DFT results

LuBiO3 (space group Pnma), self-trapped electron | r²SCAN | stabilisation energy of the self-trapped state: 0.79 eV | trap level below the conduction band edge: 2.40 eV | lattice distortion energy: 1.61 eV | barrier height for site-to-site hopping: 0.57 eV